First-principles data

Compound; Space group; Method; Splitting of the top two valence bands [eV]
monoclinic BaLaTcN4; P21/m; r²SCAN; 0.00
monoclinic BaAs2Se4; Cc; r2SCAN+rVV10; 0.23